Q: What does rev-vdW-DF2 give for MoOCl4 adsorbed on Mo(321)?
A: The shortest bond from adsorbate Mo to surface Mo is 2.57 Å, the shortest Cl–Mo bond length between adsorbate and surface is 2.41 Å, the shortest O–Mo bond length between adsorbate and surface is 2.04 Å, the d_max(Mo-Cl) within the adsorbate is 2.67 Å and the internal Mo-O bond length of the adsorbate is 1.98 Å.